Task: estimate the r²SCAN + T-matrix and Boltzmann transport result for S on O's site in rutile SnO2 (space group P42/mnm) (neutral, averaged over directions) (remark: this method missed its lab check).
Answer: defect concentration for a 10% reduction in lattice thermal conductivity at 300 K 3.1e+19 cm⁻³ and defect concentration for a 50% reduction in lattice thermal conductivity at 300 K 4.9e+20 cm⁻³